aluminum nitride (AlN), Ta_{Al} defect, most stable geometry for each charge state by DD-r2SCAN (remark: not checked against measurements) => lowest principal value of the elastic dipole (positive if it expands the crystal) (charge +2, Fermi level at the valence band top) 3.9 eV, middle principal value of the elastic dipole (positive if it expands the crystal) (charge +2, Fermi level at the valence band top) 3.9 eV, highest principal value of the elastic dipole (positive if it expands the crystal) (charge +2, Fermi level at the valence band top) 16.8 eV
amorphous oxide with a metal composition of In:Ga:Zn = 1:2:1, Ga atom (bonded to 4 O; 3.34 Å from the defect) at an O vacancy (charge +2; the missing O was bonded to 1 In and 2 Ga; nearest metals In at 1.8 Å, Ga at 2.1 Å, Ga at 2.9 Å, Zn at 3.2 Å and Ga at 3.3 Å) by DFT (r2SCAN) (remark: not checked against measurements; a learned potential made the glass; without the cell's charged background, about 0.2 eV higher per unit of positive charge; with the core hole its sign may differ) => initial-state Ga 1s binding-energy shift (relative to its element's mean in the defect-free film) 0.61 eV, initial-state Ga 1s binding-energy shift (relative to the same atom without the defect) 0.51 eV
MeCHO adsorbed on Si(100)-(2×1), with one Cl on each dimer atom, 0.85 intact molecules per nm² by r2SCAN+rVV10 (remark: not checked against measurements; at best metastable, as a reacted form is lower in r2SCAN+rVV10) => adsorption energy (negative if bound) -0.22 eV
dangling bond on an N atom bonded to two Ga atoms and one Al atom close to the Al0.25Ga0.75N(0001)/Al2O3 interface, 1.1 Å into the Al0.25Ga0.75N from interface 2, the N face, (000-1), of Al0.25Ga0.75N against Al2O3, total charge 0, reaction: N• + H2 → N-H + H by DFT (r2SCAN) (remark: one path at one site in one model; not checked against measurements) => energy of the final state relative to the neutral dangling bond alone and H2 in the gas 0.25 eV, reaction energy from separated reactants to separated products -0.09 eV
a stack of WS2, MoS2 and WS2 (bottom to top) in AbA BcB CbC stacking, sites lettered from the bottom, anions in capitals, strained to a common lattice by rev-vdW-DF2 (remark: not checked against measurements) => theoretical band gap 1.12 eV
amorphous hydrogenated silicon carbonitride (a-SiCN:H) containing 39 at.% hydrogen (Si36N22C28H54 model), reaction Si-H + HF → Si-F + H2 of one molecule with one Si-H bond, at one 1.5 Å bond picked as typical, with the attacked Si bonded to 1 H, 1 N and 2 C, and the leaving H to 1 Si, at the transition state by r2SCAN+rVV10 (remark: the glass is a bond-switching model) => imaginary wavenumber with the rest of the glass held still 421 cm-1, distance from the attacked Si to the leaving H 1.88 Å, distance from the attacked Si to the molecule's F 2.37 Å, distance from the molecule's F to the transferred H 1.45 Å, distance from the leaving H to the transferred H 0.81 Å
CsCl-type YTl [Pm-3m], r2SCAN structure by PBEsol + Boltzmann transport with a constant mean free path (remark: the same calculation in r2SCAN missed its lab check) => ordinary weak-field Hall coefficient at 295 K (negative if electron-like) -2.92 ×10⁻¹⁰ m³/C
amorphous In-Ga-Zn oxide (In:Ga:Zn = 3:1:2), Ga atom (bonded to 4 O; 3.89 Å from the defect) (the lower in coupling of 2 such) at an O vacancy holding two H (charge 0; as two H on metals; the missing O was bonded to 4 In; nearest metals In at 1.9 Å, In at 2.2 Å, In at 2.4 Å, In at 2.4 Å and Ga at 3.4 Å) by HSE06 on r2SCAN geometries (remark: such values missed their lab check; a learned potential made the glass) => quadrupole coupling C_Q of ⁷¹Ga -13.4 MHz
Cd-doped InP (F-43m, 7.3×10²⁰ cm⁻³, 3.7% of In sites substituted), non-SOC calculation, ordered array of charge-neutral dopants, undoped r2SCAN+rVV10 cell parameters by HSE06 on r2SCAN geometries (remark: not checked against measurements) => shift of the valence band edge on doping (aligned at the host's cores) 0.123 eV, spectral weight kept by the valence band edge 95 %, share of the valence band edge on Cd 2.8 %, shift of the conduction band edge on doping (aligned at the host's cores) 0.064 eV, spectral weight kept by the conduction band edge 98 %, share of the conduction band edge on Cd 0.7 %
polar orthorhombic (Pca21) ZrO2 with La on 6.25% of the cation sites and Ta on 6.25% of the cation sites, film orientation (001), -2% biaxial strain, Zr28La2Ta2O64 simulation cell, one quasi-random structure by HSE06 on r2SCAN+rVV10 geometries (remark: not checked against measurements) => theoretical band gap (counting any defect levels) 5.21 eV
gas-phase ion-pair formation e⁻ + tBu-dad → (CH3)3CNCHCHN⁻ + tBu⁺ + e⁻, parent molecule: 1,4-di-tert-butyl-1,4-diazabutadiene by B2GP-PLYP-D3(BJ)//ωB97X-D3(BJ) (remark: not checked against measurements) => thermochemical threshold energy at 0 K 8.88 eV
gas-phase dissociative electron attachment e⁻ + TeMe(NHMe) → TeMe⁻ + NHMe by CCSD(T)//ωB97X-D3(BJ) (remark: not checked against measurements) => thermochemical threshold energy at 0 K 0.30 eV
bare (111)-oriented copper surface, ordered monolayer of the phosphonic acid C2H7O3P (R-PO(OH)2 → RPO3H* + ½ H2, R = ethyl), molecules packed at 5.21 per nm², 2 to a cell by optB88-vdW on rev-vdW-DF2 geometries (remark: not checked against measurements) => reaction energy per molecule (from the uncoated surface and the gas, negative if favourable) -1.55 eV
cassiterite (stannic oxide), V_{Sn}-H_{i} pair, most stable geometry for each charge state by hybrid DFT (HSE06) (remark: not checked against measurements) => change in formation energy at a hydrostatic volume change of -1.5% (charge -3, Fermi level at the valence band top) 148 meV, change in formation energy at a hydrostatic volume change of +1.5% (charge -3, Fermi level at the valence band top) -173 meV, change in formation energy at -2% biaxial strain in the (001) plane (charge -3, Fermi level at the valence band top) 303 meV, change in formation energy at +2% biaxial strain in the (001) plane (charge -3, Fermi level at the valence band top) -410 meV, change in formation energy at -1% strain under uniaxial stress along [100] in the most favourable orientation (charge -3, Fermi level at the valence band top) 42 meV, change in formation energy at +1% strain under uniaxial stress along [100] in the most favourable orientation (charge -3, Fermi level at the valence band top) -35 meV
palladium silicide (Pd2Si) [No. 189], Si_{Pd} defect, Pd(3f) site by r2SCAN + dilute-defect thermodynamics (remark: not checked against measurements; the crystal distorts easily, so it may depend on the cell; may depend on the cell's size) => effective formation energy at low temperature (stoichiometric crystal) 2.32 eV
amorphous oxide with a metal composition of In:Ga:Zn = 1:1:4, Zn atom (bonded to 4 O; 3.32 Å from the defect) at an O vacancy (charge +2; the missing O was bonded to 4 Zn; nearest metals Zn at 2.0 Å, Zn at 2.1 Å, Zn at 2.2 Å, Zn at 2.8 Å and Zn at 3.3 Å) by DFT (r2SCAN) (remark: such values missed their lab check; a learned potential made the glass) => quadrupole coupling C_Q of ⁶⁷Zn -19.6 MHz, field-gradient asymmetry η 0.37